With DFT-HSE06, we obtain for the (100) surface of AgAl (space group P4/nmm) (5.7 Å film) an electronic density of states near the Fermi level (within about 0.2 eV) of 0.338 states/eV per atom.

With DFT-HSE06, we obtain for the (001) surface of Ta2W3 (space group P4/mmm) (8.0 Å film) a work function Φ of 4.06 eV.

With rev-vdW-DF2, we obtain for a (11-20)-oriented surface of hexagonal Sc3Zr (space group P-6m2, hexagonal) (9.8 Å thin film) a work function Φ of 3.29 eV.

Calculations on a neutral Al vacancy defect (site 2 of 2) in tetragonal GaAl3As4 (space group I-42m, tetragonal) (32-atom supercell, referenced to the pure elements) with DFT-PBEsol yield an E_f of 3.78 eV.

Calculations on trigonal ULa2O6 (space group P-3m1, trigonal) with r2SCAN+rVV10 yield a computed bandgap of 2.08 eV.

Calculations on a sheet of Al2Se5 (space group C2/m) (2 layers) with TASK yield an E_vac − E_VBM of 5.57 eV.

Calculations on a (10-10)-oriented surface of trigonal SrAgCu2Sb2 (space group P-3m1, trigonal) (11.4 Å thin film) with r2SCAN+SOC yield a work function Φ of 4.48 eV.

With DFT-PBEsol, we obtain for orthorhombic Pd3Ag2Sn (space group Cmmm, orthorhombic) a lowest zone-centre optic mode frequency (negative when imaginary) of 89.82 cm-1.

With DFT-r2SCAN, we obtain for a Bi substitutional on La in a sheet of LaFI2 (sublattice concentration 1/9) a lattice parameter a of 4.313 angstrom, an out-of-plane distance between the outermost atoms of 4.509 angstrom, a mean distance between the dopant and its 3 nearest neighbours of 2.653 angstrom and an areal strain based on area per atom of 0.214 %.

With DFT-PBEsol, we obtain for a (001)-oriented film of Ti2Co (~10 Å slab cut parallel to {100} of the cubic parent structure, with Zr occupying the outermost Ti sites) a work function Φ of 4.04 eV.

With DFT-PBEsol, we obtain for Sr2Zn2HgAl (space group P-6m2) (remark: doubtful: the cell and its end members may not have kept one structure) an energy relative to the composition-weighted average of Sr2Zn3Al and Sr2Hg3Al in their P-6m2 forms of -5.497 meV/atom.

With DFT-PBEsol, we obtain for a (001)-oriented film of Y3AlSe2 (≈13-Å-thick layer with the outermost Y substituted by Sc, indices in the ordered crystal's lattice basis) an electronic density of states near the Fermi level (within about 0.2 eV) of 0.281 states/eV per atom.